DFT results

At the HSE06@PBE level, Cd1 In2 Te4 (Fmm2, No. 42) shows a calculated band gap of 1.2 eV. Experiment gives Cd1 In2 Te4 (I-4) a band gap of 1.15 eV (293 K, indirect, unpolarized, optical absorption).

At the LDA level, a nanosheet of O3 Pd1 Se1 (+1.5% equibiaxial in-plane strain) shows an ionization potential of 5.7 eV.

At the PBEsol level, ordered K$_{1.5}$Li$_{1.5}$Bi (P$\bar{6}$m2, No. 187) shows a calculated smallest direct gap of 0.247 eV.

According to MACE-MPA-0 (machine-learned potential), Co3 Ru1 Si8 (Cmmm, No. 65) (biaxial ε$_{∥}$ = -1.5%, (001) plane) has a volume of 13 Å³/atom.

At the PBE level, Cu5 Mn1 Tm1 (Pnma, No. 62) shows a formation energy of -0.1 eV/atom.

At the PBEsol level, Al1 Cr4 Cu1 S8 (F$\bar{4}$3m, No. 216) (biaxial ε$_{∥}$ = +2%, (111) plane) shows a magnetic moment of 0.9 μB/atom.

At the PBE level, Ga (Cmce, No. 64) (P = 8 GPa) shows a calculated band gap of 0.0 eV. When Ga (Cmce) at ambient pressure is measured, the band gap is 0 eV (a metal, no gap).

According to PBEsol, ordered Si$_{0.5}$Ge$_{0.5}$ (P$\bar{6}$m2, No. 187) has an elastic constant C33 of 187.9 GPa, an elastic constant C44 of 43.75 GPa, a Poisson's ratio (Hill average) of 0.219, a Vickers hardness (empirical estimate) of 8.483 GPa, a longitudinal speed of sound in a polycrystal of 6.300 km/s and a transverse speed of sound in a polycrystal of 3.778 km/s.

At the PBEsol level, Nb1 O5 W1 (I4mm, No. 107) (P = 8 GPa) shows a volume of 17 Å³/atom.

According to PBE, ordered Hf$_{0.25}$Ti$_{0.75}$O$_{2}$ (Cm, No. 8) (biaxially strained by -1.5% in the (100) plane, cell otherwise fixed) has a mean distance to the nearest neighbour of 1.868 Å, a shortest distance from Hf to its first shell of neighbours of 1.932 Å and a longest distance from Hf to its first shell of neighbours of 2.319 Å.

At the r2SCAN level, C5 Zr6 (C2/m, No. 12) shows a density of 6.388 g/cm³, a lattice constant a of 5.789 Å, a lattice constant c of 5.788 Å, a β of the conventional cell of 109.6 ° and a mean distance from the Zr site to its 5 nearest neighbours of 2.344 Å.

According to HSE06, a nanosheet of Bi1 Ge1 In1 Te4 has a calculated band gap of 0.3 eV.

At the PBE level, Ge1 Si6 Sn5 (P3m1, No. 156) (biaxial ε$_{∥}$ = -3%, (0001) plane) shows a strain normal to the (0001) plane of 1.104 %.

According to GFN1-xTB (tight binding), C3 Ge2 Si5 (R3m, No. 160) (biaxially strained by +3% in the (0001) plane, cell otherwise fixed) (remark: doubtful: it relaxed to a cell whose proportions differ from the given one's by over 8%) has a density of states within about 0.2 eV of the Fermi level of 0.057 states/eV per atom, an energy relative to the unstrained cell of 20.78 meV/atom and a mean in-plane stress, positive in tension of 7.007 GPa.

According to HSE06@PBE, 3R-WS$_{2}$ (biaxial ε$_{∥}$ = -1.2%, (0001) plane) has a calculated smallest direct gap of 2.665 eV. When unstrained WS2 (3R, R3m) is measured, the smallest direct gap is 2.06 eV (77 K, A exciton transition energy, exciton binding not added).

According to PBEsol, Ge1 In2 O7 Si1 (Cm, No. 8) has an electron effective mass of 0.29 m_e.

At the PET-OMat-S (machine-learned potential) level, ordered Cd$_{0.5}$Zn$_{0.5}$S (R3m, No. 160) (biaxial ε$_{∥}$ = -1%, (10$\bar{1}$0) plane) (remark: without LO-TO splitting) shows a highest zone-center phonon of 316 cm-1.

At the PET-OMat-S (machine-learned potential) level, ordered CdS$_{0.6}$Te$_{0.4}$ (R3m, No. 160) shows a bulk modulus of 44 GPa.

At the r2SCAN level, Mo1 O12 Y6 (R$\bar{3}$, No. 148) (remark: doubtful: it includes the strain energy of another functional's geometry) shows a formation energy of -3.6 eV/atom.

At the PBE level, C2 Mg2 O3 Se3 (C2, No. 5) shows a density of 2.887 g/cm³, a mean distance to the nearest neighbour of 1.610 Å, a lattice constant a of 8.386 Å, a lattice constant b of 8.096 Å, a lattice constant c of 6.060 Å and a β of the conventional cell of 91.35 °.

According to PBE, O8 Pb1 Ru3 (Cmmm, No. 65) (biaxial ε$_{∥}$ = -0.5%, (001) plane) has a longest distance from Ru to its first shell of neighbours of 2.027 Å and a strain normal to the (001) plane of 0.407 %.

At the PBEsol level, GaAlSb2 (R3m) (+1.2% biaxial strain in the (0001) plane) (remark: doubtful: the gap is so narrow that the bands may be crossed or inverted) shows a calculated band gap of 0.1 eV.

According to PBEsol, TiMo (Pm-3m) has a density of states within about 0.2 eV of the Fermi level of 1.688 states/eV per atom and a mean Fermi velocity of 4.241 10⁵ m/s.

According to PBEsol, Bi1 Li1 S2 (P4/mmm, No. 123) has a calculated band gap of 0.0 eV.